Computed values

triclinic La10Bi8O27 (P1, No. 1), element: O, temperature: 1200, vacancies: 2; PET-MAD corrected by r2SCAN, by classical dynamics (remark: from a line fitted to a curved Arrhenius plot); Arrhenius activation energy of oxygen diffusivity with 2% of oxygen sites unoccupied from MD simulations using a DFT-corrected machine-learning potential 0.79 eV
La10Zn6O21 (Pm); PET-MAD corrected by r2SCAN+U, by classical dynamics; Arrhenius activation energy of oxygen diffusivity with 2% of oxygen sites unoccupied from MD simulations using a DFT-corrected machine-learning potential 0.69 eV; log₁₀ of the oxygen self-diffusion coefficient (or its upper limit) from molecular dynamics with a DFT-corrected interatomic potential at 1200 K with 2% of O sites vacant -5.66 cm²/s; log₁₀ σ_O (ionic, 1200 K, 2% of O sites vacant, value or upper limit) 0.00 log₁₀ of S/cm
monoclinic SrBi2O4 (C2/c, No. 15); PET-MAD corrected by r2SCAN+U, by classical dynamics (remark: from a line fitted to a curved Arrhenius plot); Arrhenius activation energy of oxygen diffusivity with 2% of oxygen sites unoccupied from MD simulations using a DFT-corrected machine-learning potential 0.90 eV
rhombohedral Bi6IrO12 (R-3, No. 148); PET-OMat corrected by r2SCAN, by classical dynamics; Arrhenius activation energy of oxygen diffusivity with 2% of oxygen sites unoccupied from MD simulations using a DFT-corrected machine-learning potential 0.70 eV; log₁₀ of the oxygen self-diffusion coefficient (or its upper limit) from molecular dynamics with a DFT-corrected interatomic potential at 1200 K with 2% of O sites vacant -5.95 cm²/s; log₁₀ σ_O (ionic, 1200 K, 2% of O sites vacant, value or upper limit) -1.00 log₁₀ of S/cm
tetragonal YBi3O6 (I-42m, No. 121); PET-MAD corrected by r2SCAN+U, by classical dynamics (remark: from a line fitted to a curved Arrhenius plot); Arrhenius activation energy of oxygen diffusivity with 2% of oxygen sites unoccupied from MD simulations using a DFT-corrected machine-learning potential 1.05 eV
Ba2Bi2O5 (Pnnm), element: O, temperature: 1200, vacancies: 2; PET-MAD corrected by r2SCAN+U, by classical dynamics (remark: from a line fitted to a curved Arrhenius plot); Arrhenius activation energy of oxygen diffusivity with 2% of oxygen sites unoccupied from MD simulations using a DFT-corrected machine-learning potential 1.01 eV